Simulation summary

Within r2SCAN meta-GGA, the (101̄0) facet of Ti-Ru compound Ti₅Ru (#194) (slab thickness = 4.7 Å) is found to have a surface energy of 1.70 J/m2.